DFT results

Q: What does r2SCAN-D4/SMD//B3LYP-D4 give for aqueous Si-N bond scission in SiF₃-NH₂ (a cluster representing silicon nitride) by HF in the presence of H₃O⁺ (3 further explicit waters, etchant at 1 mol/L, its parts already together, associative path) (remark: this method missed its lab check)?
A: The relative free energy of the product complex (PC) at 25 °C, with the sum of the isolated reactants set to zero is -99.9 kJ/mol.

Task: estimate the r²SCAN result for polar orthorhombic (Pca21) HfO₂ with 50% Zr on the cation sites, the dopants filling adjacent cation planes in turn, normal to the b axis (stress-free, Hf16Zr16O64 cell, uniform polarization reversal with the polar and spacer layers swapping roles) (remark: not checked against measurements).
Answer: reaction energy of polarization switching, E_final − E_initial, without dopant rearrangement 0.9 meV per formula unit and half the switched polarization along c 52.0 μC/cm²

Task: estimate the r2SCAN+rVV10 result for the fluorinated rutile SnO₂(110) surface (4.7 terminal and 4.7 bridging F per nm²) after adsorption of 3.1 HF per nm² (1.29 nm² cell) (remark: a rebuilt layer, which a real surface needn't reach; from a provisional projection; sensitive to the slab's thickness).
Answer: ICOHP(H-O), mean for added H bonded to 1 O -9.13 eV and mean BO(H–O) by ICOBI, added H bonded to 1 O 0.74

Q: What does r²SCAN give for indium-doped wurtzite Al₀.₈₃Sc₀.₁₇N (16.7% of cation sites) (stress-free, one quasi-random Al32Sc8In8N48 cell) (remark: not checked against measurements)?
A: The cell length a is 3.248 Å and the unit-cell edge c is 5.154 Å.

Q: What does r2SCAN on r2SCAN+rVV10 geometries give for a surface O atom (bonded to 2 Ga; level with the surface's top heavy atom; one of 8 alike) of bare β-Ga2O3(010) (remark: the surface is metastable, as it has a lower form)?
A: The ground-state Bader charge of O is -1.20 e, the final-state Bader charge of O, including the core-hole charge is -0.72 e and the range (max − min) of O 1s shifts over like atoms in the initial-state approximation is 0.06 eV.

Task: estimate the r2SCAN+rVV10 result for a (111)-stacked superlattice of perovskite-structured SrTiO₃ and BaTiO₃ (1 and 3 cation planes in turn, stress-free, space group R3m) (remark: not checked against measurements).
Answer: effective coordination number of Ba 11.9, maximum deviation of barium from its ideal crystallographic position 0.09 Å, mean titanium–ligand distance 1.956 Å, shortest Ti bond length 1.880 Å, effective coordination number of Ti 5.4 and maximum deviation of titanium from its ideal crystallographic position 0.18 Å

Task: estimate the transition-state theory on optB88-vdW//r2SCAN+rVV10 result for the reaction O-H* + RuCpEt(CO)2 → O-RuEt(CO)2* + CpH (RuCpEt(CO)2 = dicarbonyl(cyclopentadienyl)(ethyl)ruthenium) on TiN(111) covered by a complete O layer continuing the N sublattice, with H on one third of the O atoms (0.93 nm² cell, gas at 10 Pa) (remark: r2SCAN+rVV10 missed its lab check on sticking probabilities; from a constrained structure, not a true saddle; with estimated vibrations).
Answer: log10 of the site-normalized net reaction rate in s⁻¹ at 150 °C, with competing channels neglected -8.9, log10 of the site-normalized net reaction rate in s⁻¹ at 250 °C, with competing channels neglected -7.7, log10 of the site-normalized net reaction rate in s⁻¹ at 350 °C, with competing channels neglected -6.9 and log10 of the site-normalized net reaction rate in s⁻¹ at 450 °C, with competing channels neglected -6.2

Task: estimate the optB88-vdW//rev-vdW-DF2 result for SiCH₂CHCH₂ on Ni/Si-terminated NiSi(111) (remark: the same calculation in rev-vdW-DF2 missed its lab check; a pose that displaces a surface atom is lower).
Answer: formation energy relative to CH₄(g), SiH₄(g) and H₂(g) 1.53 eV